Within PET-OMAD-S (machine-learned potential), ordered Sn0.75Si0.25S2 [P-4, #81] is found to have a formation energy per atom of -0.41 eV atom⁻¹.